Within r²SCAN, La2MgHf (P4/mmm) is found to have an average atomic basin volume of lanthanum from Bader analysis of 29.9 Å3, an average atomic basin volume of magnesium from Bader analysis of 27.5 Å3 and an average atomic basin volume of hafnium from Bader analysis of 31.7 Å3.
Within r²SCAN, Sc8Co2Ru (C2/m) is found to have an unscreened intraband plasma energy of 2.29 eV, a minimum unscreened plasma energy over polarizations of 1.57 eV, a lowest plasmon energy of 13.18 eV, a total solar absorptance of an opaque surface of 48 %, a fraction of daylight transmitted by a 10-nm-thick film of 22 % and a bandwidth of hyperbolic dispersion of 0.00 eV.